DFT results

Formula; Case; Method; Distance between the Cu atoms [Å]; d_min(Cu–H) [Å]
gaseous [(CuH)2]⁻; doublet, anion of: copper monohydride dimer; ωB97X-D3(BJ); 2.531; 1.555